Simulation summary

* indium(III) oxide (P63/mmc, no. 194), at 6 gigapascals: BLYP theoretical smallest direct gap 0.743 eV [measured: In2O3 (bixbyite, Ia-3) at ambient pressure: optical gap = 3.71 eV]